Er6MnBi2 (space group P-62m, #189) by r²SCAN+rVV10 → absolute local spin moment on Er with SOC included and 4f moments omitted 0.31 μB, absolute local spin moment on Mn with SOC included and 4f moments omitted 3.61 μB, net spin magnetisation M_spin of the non-4f electrons with SOC 0.96 μB per formula unit
KTmMnTe3 (space group Cmcm, #63) by r²SCAN+rVV10 → absolute local spin moment on Mn with SOC included and 4f moments omitted 4.22 μB
Ba2SmUO6 (space group I4/m) by r²SCAN+U → absolute local spin moment on U with SOC included and 4f moments omitted 0.89 μB
Sr2DyPuO6 (space group P2_1/c, #14) by r²SCAN+U → absolute local spin moment on Pu with SOC included and 4f moments omitted 2.67 μB
Tl3Ho3PaS8 (space group R-3m, #166) by r²SCAN+rVV10 → absolute local spin moment on Pa with SOC included and 4f moments omitted 0.85 μB
Pr5CuBi3 (space group P63/mcm) by r²SCAN+rVV10 → absolute local spin moment on Pr with SOC included and 4f moments omitted 0.11 μB, net spin magnetisation M_spin of the non-4f electrons with SOC 1.10 μB per formula unit
Dy2Cu(SO4)2(TeO3)2 (space group P-1, #2) by DFT-r2SCAN → absolute local spin moment on Cu with SOC included and 4f moments omitted 0.68 μB
Rb2Pr2PaSe6 (space group C2/m, #12) by r²SCAN+rVV10 → absolute local spin moment on Pa with SOC included and 4f moments omitted 0.93 μB, net spin magnetisation M_spin of the non-4f electrons with SOC 0.95 μB per formula unit
Ba2PrOsO6 (space group Fm-3m) by DFT-r2SCAN → absolute local spin moment on Os with SOC included and 4f moments omitted 1.31 μB
Sm2PuN4 (space group Pbam, #55) by DFT-r2SCAN → absolute local spin moment on Pu with SOC included and 4f moments omitted 1.85 μB
Pr5Ta2O12 (space group C2/m) by DFT-r2SCAN → absolute local spin moment on Ta with SOC included and 4f moments omitted 0.16 μB
Ba2HoReO6 (space group Fm-3m, #225) by DFT-r2SCAN → absolute local spin moment on Re with SOC included and 4f moments omitted 0.85 μB, net spin magnetisation M_spin of the non-4f electrons with SOC 0.09 μB per formula unit
Pr2USe5 (space group Pnma) by r²SCAN+rVV10 → absolute local spin moment on U with SOC included and 4f moments omitted 1.87 μB, net spin magnetisation M_spin of the non-4f electrons with SOC 0.08 μB per formula unit
Er2Co(SO4)2(TeO3)2 (space group P-1, #2) by r²SCAN+U → absolute local spin moment on Co with SOC included and 4f moments omitted 2.63 μB, net spin magnetisation M_spin of the non-4f electrons with SOC 3.00 μB per formula unit
NdScSb (space group I4/mmm, #139) by r²SCAN+rVV10 → absolute local spin moment on Sc with SOC included and 4f moments omitted 0.52 μB
PrFe4Sb12 (space group Im-3) by DFT-r2SCAN → absolute local spin moment on Fe with SOC included and 4f moments omitted 1.17 μB
Rb2NdPuO6 (space group Fm-3m, #225) by DFT-r2SCAN → absolute local spin moment on Pu with SOC included and 4f moments omitted 1.12 μB
Pr6Fe13Hg (space group I4/mcm, #140) by DFT-r2SCAN → absolute local spin moment on Pr with SOC included and 4f moments omitted 0.28 μB, net spin magnetisation M_spin of the non-4f electrons with SOC 30.50 μB per formula unit
TbCmV2O8 (space group I-4m2, #119) by DFT-r2SCAN → sizes of spin moments without 4f moments (with spin-orbit coupling, Cm) 6.10 μB, net spin magnetisation M_spin of the non-4f electrons with SOC 6.84 μB per formula unit
Ba3Tm2ReO9 (space group P-3m1, #164) by DFT-r2SCAN → absolute local spin moment on Re with SOC included and 4f moments omitted 0.35 μB, net spin magnetisation M_spin of the non-4f electrons with SOC 0.77 μB per formula unit
Ho6FeBi2 (space group P-62m, #189) by r²SCAN+rVV10 → absolute local spin moment on Ho with SOC included and 4f moments omitted 0.12 μB, absolute local spin moment on Fe with SOC included and 4f moments omitted 2.57 μB, net spin magnetisation M_spin of the non-4f electrons with SOC 0.55 μB per formula unit
Pm2Sm3PuN6 (space group C2/m) by DFT-r2SCAN → absolute local spin moment on Pu with SOC included and 4f moments omitted 3.85 μB, net spin magnetisation M_spin of the non-4f electrons with SOC 4.25 μB per formula unit
Ba3SmIr2O9 (space group P6_3/mmc, #194) by DFT-r2SCAN → absolute local spin moment on Ir with SOC included and 4f moments omitted 0.14 μB, net spin magnetisation M_spin of the non-4f electrons with SOC 0.77 μB per formula unit
Tm5Re2O12 (space group C2/m) by DFT-r2SCAN → absolute local spin moment on Re with SOC included and 4f moments omitted 0.23 μB, net spin magnetisation M_spin of the non-4f electrons with SOC 0.96 μB per formula unit
anti-Th3P4-type Pr4Bi3 by r²SCAN+rVV10 → absolute local spin moment on Pr with SOC included and 4f moments omitted 0.26 μB, net spin magnetisation M_spin of the non-4f electrons with SOC 2.30 μB per formula unit
Dy6CoTe2 (space group P-62m, #189) by r²SCAN+rVV10 → absolute local spin moment on Co with SOC included and 4f moments omitted 0.66 μB, net spin magnetisation M_spin of the non-4f electrons with SOC 1.79 μB per formula unit
Cs2Dy2US6 (space group C2/m, #12) by r²SCAN+rVV10 → absolute local spin moment on U with SOC included and 4f moments omitted 1.80 μB
NdNpO4 (space group R-3m, #166) by DFT-r2SCAN → absolute local spin moment on Np with SOC included and 4f moments omitted 1.74 μB, net spin magnetisation M_spin of the non-4f electrons with SOC 1.89 μB per formula unit
Nd3Mn4Sn4 (space group Immm, #71) by DFT-r2SCAN → absolute local spin moment on Mn with SOC included and 4f moments omitted 4.00 μB
Cs2Nd2PaSe6 (space group C2/m, #12) by r²SCAN+rVV10 → absolute local spin moment on Pa with SOC included and 4f moments omitted 0.93 μB, net spin magnetisation M_spin of the non-4f electrons with SOC 0.95 μB per formula unit
K2Sm2USe6 (space group C2/m, #12) by r²SCAN+rVV10 → absolute local spin moment on U with SOC included and 4f moments omitted 1.88 μB
K2Sm2IrO7 (space group R-3c, #167) by DFT-r2SCAN → absolute local spin moment on Ir with SOC included and 4f moments omitted 1.11 μB